First-principles data

gas-phase dissociative electron attachment e⁻ + SiH(OEt) → SiH⁻ + OEt by CCSD(T)//ωB97X-D3(BJ) (remark: not checked against measurements; a structure keeps a stray imaginary mode) => thermochemical reaction threshold ΔE(0 K) 3.44 eV
monoclinic zirconia, substitutional Te impurity at the O site (Te_O), 3-coordinate O site, mean O–Zr bond length 2.09 Å, spin-only moments 1 μB (charge +1) and 0 μB (charge 0) by hybrid DFT (HSE06) (remark: it has rearranged away from the named sites; one charge is never the lowest (negative U); such values missed their lab check) => Franck–Condon relaxation energy in charge state +1 after a vertical transition from charge state 0 0.96 eV, mean number of phonons emitted (Huang–Rhys factor) on relaxing in charge state +1 from the charge 0 geometry 34, energy of the effective phonon mode at charge +1, 1D configuration coordinate for the +1/0 transition 23 meV, Franck–Condon relaxation energy in charge state 0 after a vertical transition from charge state +1 1.11 eV, mean number of phonons emitted (Huang–Rhys factor) on relaxing in charge state 0 from the charge +1 geometry 38, energy of the effective phonon mode at charge 0, 1D configuration coordinate for the +1/0 transition 24 meV
gas-phase dissociative electron attachment e⁻ + AsH2(NEtMe) → AsH(NEtMe) + H⁻ by r2SCAN-D4//ωB97X-D3(BJ) (remark: not checked against measurements) => thermochemical reaction threshold ΔE(0 K) 2.03 eV
bond scission in SiH3SiHSiH3* to give SiH3SiH* and SiH3* on ZrSi2(021) with Si termination (axis convention c < a < b) by harmonic transition-state theory on optB88-vdW//rev-vdW-DF2 (remark: the same calculation in rev-vdW-DF2 missed its lab check on barriers; a bond is so stretched that an adsorbate may be little more than its pieces; an earlier saddle may be higher) => log10 of the reverse rate constant in s⁻¹ at 300 °C, per site at unit coverages 2.2
amorphous oxide with a metal composition of In:Ga:Zn = 5:1:3, O atom (bonded to 3 In and 1 Zn; 2.56 Å from the defect) at an O vacancy (charge +2; the missing O was bonded to 3 In and 1 Ga; nearest metals In at 2.3 Å, In at 2.3 Å, Ga at 2.5 Å, In at 2.6 Å and In at 3.4 Å) by HSE06 on r2SCAN geometries (remark: such values missed their lab check; a learned potential made the glass) => ¹⁷O quadrupole coupling C_Q (eQV_zz/h) 3.89 MHz
amorphous Al2O3 with 7.2×10¹⁴ OH/cm², reaction O-H* + MoO2Cl2 → O-MoO2Cl* + HCl at a full inhibitor layer of 1,2,4-triazole (bound by triazole + OH* → C2H2N3* + H2O; 2.7 per nm²), 1.11 nm² of surface per supercell by HSE06-D3(BJ)//r2SCAN+rVV10 (remark: not checked against measurements; one patch of a glass that a learned potential made; the slab has a lower form) => reaction energy with the products still adsorbed, referenced to the separated reactants -0.64 eV, overall reaction energy, separated reactants to separated products -0.24 eV
the gas-phase dissociative electron attachment e⁻ + CuCp(SMe2) → Cu(SMe2)⁻ (as loosely held pieces) + Cp by r2SCAN-D4//ωB97X-D3(BJ) (remark: not checked against measurements; a ground state's spin is unsure) => thermochemical reaction threshold ΔE(0 K) 2.66 eV
wurtzite gallium nitride, substitutional Mg impurity at the Ga site (Mg_Ga), charge 0, spin 1/2, about C1 symmetry, nucleus: Ga with 4 N at 1.91 to 1.96 Å, 1.91 Å from the atom with the most spin, mean of 2 alike, the lower in isotropic coupling's size of 2 such by DD-PBE0 on HSE06 geometries (remark: may not be the lowest state of this charge; the cell is far too small for this state) => ⁶⁹Ga quadrupole coupling constant -11.5 MHz, spin density integrated over the atom's Voronoi cell -0.001 electrons